Co8NiAg (#156), +1% (11-20) biaxial strain | SevenNet-0 (machine-learned potential) | cell volume per atom: 11.9 Å3/atom
SbGa3Se4Te2 (Cm), +0.8% uniaxial strain along [100] | r2SCAN meta-GGA | cell volume per atom: 30.0 Å3/atom